DFT results

The (2 1 1) facet of tetragonal Ge₅N₈Zn₂ in P4̄2m, no. 111 was studied in DFT (r2SCAN) (remark: may be polar), where its surface energy equals 1.92 J/m2.

The (100) surface of orthorhombic Ga2Se3 in Imm2 was studied in r²SCAN+rVV10, where its surface energy equals 0.50 J/m2.

Within r²SCAN+rVV10, the (001) surface of CaZnNI in Pbca (remark: perhaps lowered by a distortion) is found to have a surface energy of 0.62 J/m2.

The (02-21) surface of paraelectric LiNbO3 in R-3c was studied in DFT (r2SCAN) (remark: perhaps lowered by a distortion), where its surface energy equals 1.02 J/m2.

Within r²SCAN+U, the (111) surface of KBaCuO3 in Pbca is found to have a surface energy of 0.42 J/m2.

The (1 0 2) facet of tetragonal BeSe₂Zn in I4̄2d, no. 122 was studied in DFT (r2SCAN), where its surface energy equals 0.48 J/m2.

Within DFT (r2SCAN), the (1 0 1) facet of tetragonal VMoO₅ (vanadyl molybdate) in P4/n, no. 85 (remark: perhaps lowered by a distortion) is found to have a surface energy of 0.26 J/m2.

Within DFT (r2SCAN), the (1 0 1) facet of tetragonal F₂Sr₂Te in I4/mmm, no. 139 (remark: perhaps lowered by a distortion) is found to have a surface energy of 0.60 J/m2.

Within r²SCAN+rVV10, the (0001) facet of rhombohedral I₆NbTl in R3, no. 146 is found to have a surface energy of 0.12 J/m2.

The (1 0 1) facet of monoclinic Be₂C₄Hf₃ in C2/c, no. 15 was studied in DFT (r2SCAN), where its surface energy equals 1.92 J/m2.

The (1 0 2) facet of tetragonal KO₁₂Sr₃Ta₂Ti₂ in P4̄m2, no. 115 was studied in DFT (r2SCAN), where its surface energy equals 1.36 J/m2.

Within r²SCAN+rVV10, the (110) surface of ZnGa2SnAs4 in I-42m is found to have a surface energy of 0.83 J/m2.

The (2 0 1) facet of orthorhombic ordered W₀.₅Mo₀.₅I₂ in Cmc2₁, no. 36 was studied in DFT (r2SCAN) (remark: may be polar), where its surface energy equals 0.15 J/m2.

Within DFT (r2SCAN), the (102) surface of Ba4La4AlTi7O21N3 in P1 (remark: may be polar) is found to have a surface energy of 1.20 J/m2.

Within DFT (r2SCAN), the (202̄7) facet of hexagonal As₃CV₄ in P6₃/mmc, no. 194 is found to have a surface energy of 1.74 J/m2.

The (0 0 1) facet of orthorhombic BBe₂Sr in Cmmm, no. 65 was studied in r²SCAN+rVV10, where its surface energy equals 0.63 J/m2.

Within r²SCAN+rVV10, the (0 0 1) facet of orthorhombic Bi₂CsDySe₅ in Pnma, no. 62 is found to have a surface energy of 0.35 J/m2.

The (3 2 1) facet of cubic C₃Lu₂Y₂ in I2₁3, no. 199 was studied in DFT (r2SCAN) (remark: may be polar), where its surface energy equals 1.59 J/m2.

The (0 1 0) facet of orthorhombic TaON (tantalum oxynitride) in Pca2₁, no. 29 was studied in DFT (r2SCAN), where its surface energy equals 1.57 J/m2.

Within r²SCAN+rVV10, the (1 2 0) facet of orthorhombic Cs₃NbTe₄ in Pnma, no. 62 is found to have a surface energy of 0.26 J/m2.

Within r²SCAN+rVV10, the (1 0 2) facet of orthorhombic BaSb₂Zn₂ in Pnma, no. 62 (remark: perhaps lowered by a distortion) is found to have a surface energy of 0.65 J/m2.

The (10-13) surface of Pb3Cd2O8 in P63mc was studied in DFT (r2SCAN) (remark: perhaps lowered by a distortion), where its surface energy equals 0.82 J/m2.

The (213̄1) facet of rhombohedral IrO₁₂Y₆ in R3̄, no. 148 was studied in DFT (r2SCAN), where its surface energy equals 1.12 J/m2.

The (0 1 0) facet of orthorhombic AlAsBe₃Te₃ in Pmn2₁, no. 31 was studied in DFT (r2SCAN), where its surface energy equals 0.28 J/m2.

The (2 0 1) facet of orthorhombic CaPb₅ in Cmmm, no. 65 was studied in DFT (r2SCAN), where its surface energy equals 0.38 J/m2.

The (1 1 2̄) facet of monoclinic GeNiO₆Y₂ in P2₁/c, no. 14 was studied in r²SCAN+U, where its surface energy equals 1.45 J/m2.

Within DFT (r2SCAN), the (010) surface of PbGdFeTiO6 in Pc is found to have a surface energy of 0.85 J/m2.

The (112̄3) facet of rhombohedral OsReTaTi in R3̄m, no. 166 was studied in DFT (r2SCAN), where its surface energy equals 3.62 J/m2.

The (1 0 1) facet of orthorhombic Be₃Ru in Pmmn, no. 59 was studied in DFT (r2SCAN), where its surface energy equals 2.50 J/m2.

The (3 1 0) facet of tetragonal SiP (silicon phosphide) in I4/m, no. 87 was studied in DFT (r2SCAN), where its surface energy equals 0.94 J/m2.

The (100) surface of Li2MgSnTe4 in I-4 was studied in r²SCAN+rVV10, where its surface energy equals 0.49 J/m2.

The (01-12) surface of Th2N2S in P-3m1 was studied in DFT (r2SCAN), where its surface energy equals 1.09 J/m2.